the gas-phase dissociative electron attachment e⁻ + SeH(NHMe) → Se(NHMe) + H⁻ was studied in PBE0-D3(BJ)//ωB97X-D3(BJ) (remark: not checked against measurements), where its thermochemical threshold energy at 0 K equals 2.07 eV. electron-impact ion-pair formation from gas-phase PF₃ giving PF₂⁺ and F⁻ was studied in CCSD(T)//ωB97X-D3(BJ) (remark: not checked against measurements), where its thermochemical threshold energy at 0 K equals 11.12 eV. Within ωB97M-V//ωB97X-D3(BJ), the gas-phase dissociative ionization e⁻ + AlCl2(NH2) → AlCl(NH2)⁺ + Cl + 2 e⁻ (remark: not checked against measurements) is found to have a thermochemical threshold energy at 0 K of 12.34 eV. gas-phase negative ion formation via e⁻ + SnOI → SnI + O⁻ was studied in r2SCAN-D4//ωB97X-D3(BJ) (remark: not checked against measurements), where its thermochemical threshold energy at 0 K equals 2.07 eV. Within ωB97M-V//ωB97X-D3(BJ), the gas-phase ion-pair formation e⁻ + AlCpMe2 → AlMe2⁺ + Cp⁻ + e⁻ (remark: not checked against measurements) is found to have a thermochemical threshold energy at 0 K of 7.73 eV. Within r2SCAN-D4//ωB97X-D3(BJ), the gas-phase dissociative ionization e⁻ + CF3CH2 → CF3CH⁺ (rearranged) + H + 2 e⁻ (parent molecule: 2,2,2-trifluoroethyl radical) (remark: not checked against measurements) is found to have a thermochemical threshold energy at 0 K of 12.31 eV. Within B2GP-PLYP-D3(BJ)//ωB97X-D3(BJ), gas-phase negative ion formation via e⁻ + ZrClBr → ZrCl + Br⁻ (remark: not checked against measurements; a ground state's spin is unsure) is found to have a thermochemical threshold energy at 0 K of 1.59 eV. Within ωB97M-V//ωB97X-D3(BJ), the gas-phase ion-pair formation e⁻ + Mo(O)MeCl → MoMeCl⁺ + O⁻ + e⁻ (remark: not checked against measurements; unsure, as CCSD(T) disagrees) is found to have a thermochemical threshold energy at 0 K of 13.05 eV. Within r2SCAN-D4//ωB97X-D3(BJ), the gas-phase dissociative electron attachment e⁻ + AlMe(NEtMe) → AlMe + NEtMe⁻ (remark: not checked against measurements) is found to have a thermochemical threshold energy at 0 K of 1.96 eV. Within ωB97M-V//ωB97X-D3(BJ), the gas-phase ion-pair formation e⁻ + GeMe2(NH2) → GeMe(NH2)⁺ + CH3⁻ + e⁻ (remark: not checked against measurements) is found to have a thermochemical threshold energy at 0 K of 9.54 eV. Within r2SCAN-D4//ωB97X-D3(BJ), gas-phase negative ion formation via e⁻ + TiFCl₂ → TiFCl + Cl⁻ (remark: not checked against measurements) is found to have a thermochemical threshold energy at 0 K of 1.27 eV. Within PBE0-D3(BJ)//ωB97X-D3(BJ), the gas-phase dissociative electron attachment e⁻ + Si(OMe)3(OCH2CF3) → Si(OMe)3 + OCH2CF3⁻ (remark: not checked against measurements) is found to have a thermochemical threshold energy at 0 K of 2.79 eV. the gas-phase ion-pair formation e⁻ + GeMe3(NHMe) → GeMe3⁻ + NHMe⁺ (rearranged) + e⁻ was studied in B2GP-PLYP-D3(BJ)//ωB97X-D3(BJ) (remark: not checked against measurements), where its thermochemical threshold energy at 0 K equals 8.30 eV. e + NbO(NH₂)₂ → O + Nb(NH₂)₂+ + 2e (dissociative ionization, gas phase) was studied in CCSD(T)//ωB97X-D3(BJ) (remark: not checked against measurements; some of this molecule's thresholds have a large triples correction), where its thermochemical threshold energy at 0 K equals 14.35 eV. the gas-phase dissociative ionization e⁻ + GaMe3(NCMe) → GaMe2(NCMe)⁺ + CH3 + 2 e⁻ (NCMe: acetonitrile) was studied in PBE0-D3(BJ)//ωB97X-D3(BJ) (remark: not checked against measurements), where its thermochemical threshold energy at 0 K equals 7.84 eV. the appearance of Cl⁺ from gaseous CoHCl₂ under electron impact (co-products: CoHCl + 2 e⁻) was studied in PBE0-D3(BJ)//ωB97X-D3(BJ) (remark: not checked against measurements), where its thermochemical threshold energy at 0 K equals 15.71 eV. e + CF₃CH₂CHF₂ → F + CHF₂CH₂CF₂+ + 2e (dissociative ionization, gas phase) (parent molecule: 1,1,1,3,3-pentafluoropropane) was studied in CCSD(T)//ωB97X-D3(BJ), where its thermochemical threshold energy at 0 K equals 13.42 eV. electron-impact ion-pair formation from gas-phase RuI₂(CO) giving RuI(CO)⁺ and I⁻ was studied in B2GP-PLYP-D3(BJ)//ωB97X-D3(BJ) (remark: not checked against measurements), where its thermochemical threshold energy at 0 K equals 7.69 eV. the gas-phase electron-impact dissociative ionization Ni(C₂H₄)(CO)₃ + e⁻ → CO⁺ + Ni(C₂H₄)(CO)₂ + 2e⁻ was studied in PBE0-D3(BJ)//ωB97X-D3(BJ) (remark: not checked against measurements), where its thermochemical threshold energy at 0 K equals 14.67 eV. Within CCSD(T)//ωB97X-D3(BJ), the gas-phase dissociative ionization e⁻ + SiHBr3 → SiHBr2⁺ + Br + 2 e⁻ (remark: not checked against measurements) is found to have a thermochemical threshold energy at 0 K of 11.47 eV. Within B2GP-PLYP-D3(BJ)//ωB97X-D3(BJ), gas-phase negative ion formation via e⁻ + GeH₂F → GeHF + H⁻ (remark: not checked against measurements) is found to have a thermochemical threshold energy at 0 K of 1.30 eV. the gas-phase dissociative ionization e⁻ + Hf(CH2SiMe3)Cl3 → Hf(CH2SiMe3)Cl2⁺ (rearranged) + Cl + 2 e⁻ was studied in ωB97M-V//ωB97X-D3(BJ) (remark: not checked against measurements), where its thermochemical threshold energy at 0 K equals 11.13 eV. Within r2SCAN-D4//ωB97X-D3(BJ), gas-phase negative ion formation via e⁻ + CHBrI₂ → CHI₂ + Br⁻ (remark: not checked against measurements) is found to have a thermochemical threshold energy at 0 K of -0.99 eV. the gas-phase dissociative electron attachment e⁻ + RhH → Rh⁻ + H was studied in r2SCAN-D4//ωB97X-D3(BJ) (remark: not checked against measurements; an atom's spin-orbit lowering may be too small), where its thermochemical threshold energy at 0 K equals 1.94 eV.